Simulation summary

formula	symmetry	system	theory	remark	result
La8AsP3Se4	C2	-	HSE06	-	density of electronic states g(E) within roughly 0.4 eV on either side of the Fermi level 0.324 states/eV per atom
Ba2Ga3Al4Ge	P-4m2	-	optB88-vdW	-	density of electronic states g(E) within roughly 0.4 eV on either side of the Fermi level 0.265 states/eV per atom
SrAl	Cmcm	Cd_Al (4-fold site), substituted fraction x = 1/16	HSE06	-	density of electronic states g(E) within roughly 0.4 eV on either side of the Fermi level 0.580 states/eV per atom
Pd6ZnIn5	C2/m	Li substituting for Pd (next to 7 In, 6 Pd and 1 Zn), 1 in 12	HSE06	-	density of electronic states g(E) within roughly 0.4 eV on either side of the Fermi level 0.258 states/eV per atom
NbWS3Te	Pmm2	-	rVV10	-	density of electronic states g(E) within roughly 0.4 eV on either side of the Fermi level 0.512 states/eV per atom; shear modulus (VRH average) 26.22 GPa; aggregate Young's modulus Y (VRH) 66.27 GPa; ν_H 0.264
Ta2W2S7Te	P1	V_S× (site 2 of 7), simulation box of 24 atoms	r2SCAN+D3(BJ)	-	density of electronic states g(E) within roughly 0.4 eV on either side of the Fermi level 0.416 states/eV per atom
PdPt3Se8	R-3	-	WC	-	density of electronic states g(E) within roughly 0.4 eV on either side of the Fermi level 0.608 states/eV per atom
Pd2AgCu5	I4/mmm	V_Pd×, simulation box of 32 atoms	AM05	-	density of electronic states g(E) within roughly 0.4 eV on either side of the Fermi level 0.327 states/eV per atom
Hf3ZrN4	R3m	neutral Zr vacancy, 32-atom cell	PBEsol	-	density of electronic states g(E) within roughly 0.4 eV on either side of the Fermi level 0.328 states/eV per atom
PtPdTeSe3	Pc	-	MGGAC	-	density of electronic states g(E) within roughly 0.4 eV on either side of the Fermi level 0.247 states/eV per atom
La3Pd4Zn4	C2/m	-	HSE06	-	density of electronic states g(E) within roughly 0.4 eV on either side of the Fermi level 0.452 states/eV per atom
Ti5Ge3	P63/mcm	Li_Ge, Li doping level: 16.7%	HSE06	-	density of electronic states g(E) within roughly 0.4 eV on either side of the Fermi level 0.535 states/eV per atom
MoAl5	R-3c	Zr substituting for Mo, 1 in 8	HSE06	-	density of electronic states g(E) within roughly 0.4 eV on either side of the Fermi level 0.179 states/eV per atom
MgScPt4Si2	Amm2	Pd substituting for Pt (site 2 of 2), 1 in 12	r2SCAN+SOC	-	density of electronic states g(E) within roughly 0.4 eV on either side of the Fermi level 0.292 states/eV per atom
beta1-Cu3Al	-	Sb_Al, substituted fraction x = 1/8	SG4	-	density of electronic states g(E) within roughly 0.4 eV on either side of the Fermi level 0.272 states/eV per atom
beta-MoGe2	I4/mmm	La_Mo, substituted fraction x = 1/9	r2SCAN+SOC	-	density of electronic states g(E) within roughly 0.4 eV on either side of the Fermi level 0.299 states/eV per atom
Cr	Pm-3n	-	r2SCAN+rVV10	-	density of electronic states g(E) within roughly 0.4 eV on either side of the Fermi level 0.715 states/eV per atom
Pd2AsSe	P21/c	-	rSCAN	-	density of electronic states g(E) within roughly 0.4 eV on either side of the Fermi level 0.461 states/eV per atom
Sr2MgPt2Sn3	Cm	-	r2SCAN+D3(BJ)	-	density of electronic states g(E) within roughly 0.4 eV on either side of the Fermi level 0.353 states/eV per atom
Ba4FeCuO4F4	Cmmm	-	r2SCAN	-	density of electronic states g(E) within roughly 0.4 eV on either side of the Fermi level 0.067 states/eV per atom; largest atomic spin magnetic moment 3.112 μB; mixing energy relative to Ba2CuO2F2 and Ba2FeO2F2 in the I4/mmm structure -40.10 meV/atom
ScZr9In2	P4/mmm	neutral Zr vacancy (site 3 of 4), 24-atom cell	r2SCAN	-	density of electronic states g(E) within roughly 0.4 eV on either side of the Fermi level 1.043 states/eV per atom
Ti3FeAl3Si2	P-62m	Ti-site vanadium, V doping level: 11.1%	r2SCAN	doubtful: the average over energy may be far from the value at the Fermi level itself, and can even change the other way	density of electronic states g(E) within roughly 0.4 eV on either side of the Fermi level 0.719 states/eV per atom
PtNi2Al3	P4/mmm	Pb substituting for Al (14-fold site), 1 in 12	r2SCAN+SOC	-	density of electronic states g(E) within roughly 0.4 eV on either side of the Fermi level 0.388 states/eV per atom
Au6Ag2Zn3	C2/m	-	r2SCAN+D4+SOC	-	density of electronic states g(E) within roughly 0.4 eV on either side of the Fermi level 0.250 states/eV per atom
MgFe3O5	Cmcm	-	r2SCAN	not the ground state	density of electronic states g(E) within roughly 0.4 eV on either side of the Fermi level 0.285 states/eV per atom; spin polarization ratio near the Fermi energy -99.13 %; largest atomic spin magnetic moment 4.022 μB
MgRh4In3	I4/mmm	Mg_In× (site 1 of 2), simulation box of 32 atoms	r2SCAN	-	density of electronic states g(E) within roughly 0.4 eV on either side of the Fermi level 0.254 states/eV per atom
PuRh2Si2	I4/mmm	-	PBEsol	not the ground state	density of electronic states g(E) within roughly 0.4 eV on either side of the Fermi level 1.544 states/eV per atom; spin polarization ratio near the Fermi energy 70.62 %; largest atomic spin magnetic moment 4.853 μB
Y2Ru3Cu	R-3m	Y_Cu×, simulation box of 24 atoms	r2SCAN-L	-	density of electronic states g(E) within roughly 0.4 eV on either side of the Fermi level 1.020 states/eV per atom
TaZn2Ga4	I4/mmm	Pb substituting for Ga, 1 in 16	HSE06	-	density of electronic states g(E) within roughly 0.4 eV on either side of the Fermi level 0.325 states/eV per atom
MoSi2O6	C2/c	Cu_i×, simulation box of 36 atoms	r2SCAN	-	density of electronic states g(E) within roughly 0.4 eV on either side of the Fermi level 0.161 states/eV per atom; spin polarization ratio near the Fermi energy -6.19 %; M_tot per cell 1.009 μB; largest atomic spin magnetic moment 1.155 μB
CuInSn2	P4/mmm	Ga_In, Ga doping level: 25%	r2SCAN+D3(BJ)	doubtful: the k-mesh, or the interpolation on it, may be too coarse	density of electronic states g(E) within roughly 0.4 eV on either side of the Fermi level 0.385 states/eV per atom
Ta3V2CN4	P-6m2	Ti_Ta (site 1 of 2), substituted fraction x = 1/12	PBEsol	-	density of electronic states g(E) within roughly 0.4 eV on either side of the Fermi level 0.456 states/eV per atom